At the optB88-vdW level, a Sr-for-Ca substitution in intermetallic CaMg3 (P63/mmc) (site fraction 1/12) shows a density of states within about 0.4 eV of the Fermi level of 0.617 states/eV per atom.